Formula  Space group  System  lab value  Method  Result
Au3Ag7Zn  P3  -  -  r2SCAN meta-GGA  cell length a 5.726 angstrom; unit-cell parameter c 6.960 angstrom
Sb4Te3  R-3m, rhombohedral  Be(Sb) (6-fold site), 1 of 16 replaced  -  r2SCAN meta-GGA  cell length a 4.271 angstrom; average bond length at the dopant site (6 nearest neighbors) 3.203 angstrom; ΔV_atom/V_atom -1.724 %
Ba3Hg10In  C2/m, monoclinic  Ag(Hg) (10-fold site), 1 of 20 replaced  -  r2SCAN meta-GGA  cell length a 16.02 angstrom; unit-cell edge length b 10.10 angstrom; unit-cell parameter c 5.215 angstrom; average bond length at the dopant site (10 nearest neighbors) 3.258 angstrom; ΔV_atom/V_atom -0.801 %
InAlO3  -  (100) film, about 10 Å thick (on the ordered crystal's own axes)  -  DFT (PBEsol)  cell length a 5.062 angstrom; unit-cell edge length b 7.402 angstrom; mean nearest-neighbour (NN) spacing 1.921 angstrom; vertical height h between the lowest and highest atoms 9.675 angstrom
Zr3RuZn2  P4/mmm, tetragonal  -  -  r2SCAN meta-GGA  cell length a 3.298 angstrom; unit-cell parameter c 9.920 angstrom; crystallographic density D_x 7.780 g cm⁻³; mean nearest-neighbour (NN) spacing 2.848 angstrom; mean bond length at the Zn site for 8-fold coordination 2.874 angstrom
K2CrOF5  C2/c  -  -  r2SCAN meta-GGA  cell length a 8.470 angstrom; unit-cell edge length b 7.780 angstrom; unit-cell parameter c 8.190 angstrom
Pd3Se4  R-3m  -  -  r²SCAN+rVV10  cell length a 3.750 angstrom; unit-cell parameter c 33.57 angstrom
Pt5Se7Te3  P3m1, trigonal  -  -  r²SCAN+D3(BJ)  cell length a 3.841 angstrom; unit-cell parameter c 25.43 angstrom
L12 Fe3Ga  -  Hg(Ga), 1 of 8 replaced  -  r2SCAN meta-GGA  cell length a 3.665 angstrom; average bond length at the dopant site (12 nearest neighbors) 2.657 angstrom; ΔV_atom/V_atom 1.984 %
Ir3Cu  P4/mmm, tetragonal  Rh(Ir) (next to 12 Ir), 16.7% Rh-doped  -  r2SCAN meta-GGA  cell length a 2.708 angstrom; unit-cell parameter c 7.388 angstrom; average bond length at the dopant site (12 nearest neighbors) 2.687 angstrom; ΔV_atom/V_atom -0.485 %
AsOF  Cc, monoclinic  Ni(As), 1 of 12 replaced  -  r²SCAN+rVV10  cell length a 4.484 angstrom; unit-cell edge length b 9.274 angstrom; unit-cell parameter c 4.536 angstrom; average bond length at the dopant site (3 nearest neighbors) 1.814 angstrom; ΔV_atom/V_atom -0.961 %
ThOPo  P4/nmm  Bi substituting for Po, 1 in 8  -  DFT (PBEsol)  cell length a 4.126 angstrom; unit-cell parameter c 7.849 angstrom; average bond length at the dopant site (8 nearest neighbors) 3.456 angstrom; ΔV_atom/V_atom -6.784 %
A15 V3Ge  Pm-3n, cubic  Cr(Ge), 25% Cr-doped  -  r2SCAN meta-GGA  cell length a 4.718 angstrom; average bond length at the dopant site (12 nearest neighbors) 2.617 angstrom; ΔV_atom/V_atom -1.117 %
AgCd2GaO4  I-42m, tetragonal  Cl(O), 1 of 16 replaced  -  r2SCAN meta-GGA  cell length a 5.220 angstrom; unit-cell parameter c 9.028 angstrom; mean dopant–nearest-neighbour distance 2.403 angstrom; ΔV_atom/V_atom 3.752 %
LiMgH3  R-3, rhombohedral  Co(Li), 1 of 8 replaced  -  r2SCAN meta-GGA  cell length a 4.928 angstrom; unit-cell parameter c 13.12 angstrom; average bond length at the dopant site (6 nearest neighbors) 1.811 angstrom; ΔV_atom/V_atom -3.105 %
Ti2Ag  I4/mmm, tetragonal  Zn(Ti), 1 of 18 replaced  -  DFT (PBEsol)  cell length a 2.884 angstrom; unit-cell parameter c 11.89 angstrom; average bond length at the dopant site (12 nearest neighbors) 2.830 angstrom; ΔV_atom/V_atom -0.652 %
SrGa3Al4  P4/mmm, tetragonal  -  -  r2SCAN meta-GGA  cell length a 4.502 angstrom; unit-cell parameter c 7.952 angstrom
Nb2WVS8  Pmm2  -  -  rVV10  cell length a 3.294 angstrom; unit-cell edge length b 12.25 angstrom; unit-cell parameter c 5.714 angstrom
Si4Ge3Sn  Pmm2, orthorhombic  +4.5% biaxial strain in the (010) plane ({110} of the parent cubic lattice)  -  DFT (PBEsol)  cell length a 4.187 angstrom; unit-cell edge length b 7.869 angstrom; unit-cell parameter c 5.907 angstrom
Ca3RuO6  R-3  F substituting for O (site 2 of 2), 1 in 24  -  r2SCAN meta-GGA  cell length a 9.336 angstrom; unit-cell parameter c 10.90 angstrom; mean dopant–nearest-neighbour distance 2.188 angstrom; ΔV_atom/V_atom 0.474 %
2H-zinc sulfide  -  -  a = 3.82, c = 6.238 Å (wurtzite)  HSE06 hybrid DFT  cell length a 3.834 angstrom; unit-cell parameter c 6.279 angstrom
Ca2Au4Ga3Sn  C222, orthorhombic  -  -  r2SCAN meta-GGA  cell length a 6.265 angstrom; unit-cell edge length b 6.303 angstrom; unit-cell parameter c 10.75 angstrom
Cd8STe7  Amm2, orthorhombic  Se(Te) (site 4 of 4), 1 of 14 replaced  -  r2SCAN meta-GGA  cell length a 9.158 angstrom; unit-cell edge length b 9.157 angstrom; unit-cell parameter c 12.78 angstrom; average bond length at the dopant site (4 nearest neighbors) 2.679 angstrom; ΔV_atom/V_atom -1.217 %
Ti2Rh  I4/mmm  Si substituting for Ti, 1 in 18  -  r2SCAN meta-GGA  cell length a 3.031 angstrom; unit-cell parameter c 9.811 angstrom; average bond length at the dopant site (14 nearest neighbors) 2.863 angstrom; ΔV_atom/V_atom -1.192 %